Simulation summary

compound & space group & system & theory & remark & result \\
\hline
amorphous In-Ga-Zn oxide (In:Ga:Zn = 4:2:3) & - & O atom (neighbours Zn at 1.89 Å (which has 4 O), In at 2.07 Å (4 O), In at 2.15 Å (6 O); 2.56 Å from the defect) at interstitial H (charge -1; as H on metal; nearest metals In at 1.8 Å, In at 2.0 Å, Ga at 2.8 Å, Zn at 3.3 Å and Zn at 3.4 Å) & LAK ΔSCF on r²SCAN geometries & not checked against measurements; a learned potential made the glass; usually not the lowest form at this charge; includes a lasting rearrangement of the glass; without the cell's charged background, about 0.2 eV higher per unit of positive charge & O 1s core-level binding energy shift relative to the O average in the defect-free film -0.42 eV \\
Rh & Fm-3m, cubic & suspended (100)-oriented film, 0.76 nm in thickness,, thickness: 4 atomic layers, adsorbate: N (ordered, top side only), coverage: 6.9 atoms/nm² & PBEsol on rescaled r²SCAN geometries & this method missed its lab check on elements' work functions & work function Φ averaged over both faces 5.32 eV \\
loss of a C atom from CCHCHCHCC* to the Ir(111) surface, leaving CCHCHCHC* + C* & - & - & harmonic transition-state theory on optB88-vdW//rev-vdW-DF2 & the same calculation in rev-vdW-DF2 missed its lab check on barriers & log10 of the forward rate coefficient in s⁻¹ at 200 °C 3.0; log10 of the forward rate coefficient in s⁻¹ at 300 °C 4.8; log10 of the forward rate coefficient in s⁻¹ at 400 °C 6.0; log10 of the reverse reaction rate per site in s⁻¹ at unit coverages and 300 °C 0.6 \\
H interstitial near the Al$_{2}$O$_{3}$/GaN(0001) interface & - & defect 2.5 Å deep in GaN from interface 1, gallium face (0001) in contact with Al$_{2}$O$_{3}$, attached to 1 N when its charge is +1 and 2 Ga when it is -1 & DFT-HSE06 & one site in one model; its depth differs with its charge; this method missed its lab check; includes rebonding & total mass-weighted displacement, +1/-1 10.3 amu^½ Å \\
gas-phase abstraction Mo(PhEt)2 + H → Mo(cyclo[C(CHCH3)CHCHCHCHCH])(PhEt) + H2 & - & PhEt: ethylbenzene & transition-state theory with Eckart tunneling on PW6B95-D3(BJ)//ωB97X-D3(BJ) & not checked against measurements & log₁₀ of the rate coefficient in cm³ molecule⁻¹ s⁻¹ at 100 °C in the high-pressure limit -12.2; log₁₀ of the rate coefficient in cm³ molecule⁻¹ s⁻¹ at 200 °C in the high-pressure limit -11.8; log₁₀ of the rate coefficient in cm³ molecule⁻¹ s⁻¹ at 300 °C in the high-pressure limit -11.5; log₁₀ of the rate coefficient in cm³ molecule⁻¹ s⁻¹ at 400 °C in the high-pressure limit -11.3 \\
Nb & Im-3m, cubic & interstitial C atom ($\mathrm{C_{i}}$) & DFT-PBEsol & not checked against measurements & ΔE$_{f}$ relative to the most stable C site 0.00 eV \\
H$_{2}$O on the AlN(0001) surface with 3/4 ML NH$_{2}$ and 1/4 ML NH$_{3}$ on the top Al atoms & - & 1.00 intact molecules per nm² & rev-vdW-DF2//r²SCAN+rVV10 & not checked against measurements; the slab has an unscreened polarization field & electronic adsorption energy ΔE$_{ads}$, exothermic negative -0.31 eV \\
OSG network (SiCOH) of composition Si$_{32}$C$_{16}$O$_{48}$H$_{32}$ whose bridging units are 25% CH$_{2}$ & - & reaction Si-O + H2O → Si-OH + H-O of one molecule with one Si-O bond, one bond chosen as representative, 1.63 Å long, coordination 2 O + 2 C at the attacked Si and 2 Si at the leaving O, angle at that O 145° & r²SCAN+rVV10 & the glass is a bond-switching model & calculated supercell bandgap at the Γ point prior to insertion of the molecule 5.50 eV; calculated Γ-point electronic gap of the cell in the initial state (molecule in place, not yet reacted) 5.54 eV; calculated Γ-point band gap of the cell at the transition state 5.25 eV; calculated band gap E$_{g}$ of the simulation cell (Γ point, product) 5.59 eV \\
the gas-phase dissociative ionization e⁻ + PhNMe2 → C7H8N⁺ (SMILES C[N]c1ccccc1) + CH3 + 2 e⁻ & - & parent molecule: N,N-dimethylaniline & ωB97M-V//ωB97X-D3(BJ) & - & 0 K thermochemical limit for the reaction 10.59 eV \\
InGaZnO$_{4}$ in a low-density amorphous state at 5.53 g/cm³ & - & Ga atom (with a share of the trapped electrons; neighbours O at 1.84, 1.85 and 1.89 Å; nearest metal Zn at 2.57 Å; 1.68 Å from the defect) at an O vacancy (charge 0; the missing O was bonded to 1 In, 1 Ga and 1 Zn; nearest metals Zn at 1.4 Å, Ga at 1.7 Å, In at 1.9 Å, Zn at 2.8 Å and Zn at 3.4 Å) & HSE06 on r²SCAN geometries & such values missed their lab check; a learned potential made the glass & ⁷¹Ga NMR quadrupolar coupling parameter C_Q 21.6 MHz; quadrupolar asymmetry 0.28 \\
a (100) superlattice of rutile TiO2 and ZrO2 & - & 1 and 1 cation planes in turn, stress-free, space group Cmc21, the ideal rutile cell's axes & DFT (LDA) & not checked against measurements; undoped rutile TiO2 comes out much too soft & mean Ti polar displacement along the a axis 0.000 Å; average polar displacement of Ti along b 0.000 Å; average polar displacement of Ti along c 0.212 Å \\
gaseous AlMe(NEtMe)⁺ & - & singlet, cation of: (ethylmethylamido)(methyl)aluminium & ωB97X-D3(BJ) & - & stockholder (Hirshfeld) charge on Al 0.78 e; charge on the methyl ligand from Hirshfeld population analysis -0.01 e; Hirshfeld charge of the ethylmethylamido group 0.23 e \\
Rh$_{5}$Zr$_{3}$ & Cmcm, orthorhombic & relaxed using the r2SCAN functional, b the shortest axis and a the longest & LAK + Boltzmann transport with a constant mean free path & the same calculation in r2SCAN missed its lab check & Hall carrier concentration n$_{H}$ at 295 K (from the magnitude of the mean R$_{H}$) 15.5 ×10²² cm⁻³; μ$_{Hall}$/ℓ (T = 295 K, MFP ℓ in nm) 0.159 cm² V⁻¹ s⁻¹ \\
cubic Sc2O3 & Ia-3 & F on O's site, with the pure elements as reservoirs & rev-vdW-DF2 with HSE06 band edges & not checked against measurements & E$_{form}$ (E$_{F}$ at midgap) -0.69 eV; thermodynamically stable charge state at E$_{F}$ = E$_{VBM}$ + E$_{g}$/2 1 e \\
reaction [Cu(H$_{2}$O)$_{4}$]⁺ + C$_{6}$H$_{5}$N$_{3}$ ⇌ [Cu(C$_{6}$H$_{5}$N$_{3}$)(H$_{2}$O)$_{2}$]⁺ + 2 H$_{2}$O in water & - & ligand, in any protonation state: benzotriazole & ωB97M-V/C-PCM//B3LYP-D4 with no outer waters & the same calculation in ωB97M-V/SMD missed its lab check & log10 of the association constant at 25 °C 4.4 \\
amorphous Si3N4 with 4.3 NH2 and 4.3 NH per nm² & - & reaction [C2H4S2]H* + HfCl4 → [C2H4S2]HfCl3* + HCl at a full inhibitor layer of 1,2-ethanedithiol (bound by ethanedithiol + NH2* → C2H5S2* + NH3; 3.4 per nm²), less one molecule per cell,, 1.16 nm² cell, gas at 10 Pa & transition-state theory on optB88-vdW//r²SCAN+rVV10 & not checked against measurements; a lower path may exist; its edge-sharing tetrahedra may be unusually reactive; one patch of a glass that a learned potential made; the reference layer relaxed to a lower form; the slab has a lower form; with estimated vibrations & activation energy of the reaction from the adsorbed state, from the local Arrhenius slope at 250 °C 1.36 eV; decadic logarithm of the rate coefficient in s⁻¹ for reaction out of the adsorbed state at 250 °C 0.1; log10(k$_{rev}$/s⁻¹) at 250 °C 9.9; log10 of the reaction probability per surface collision at 250 °C -6.1 \\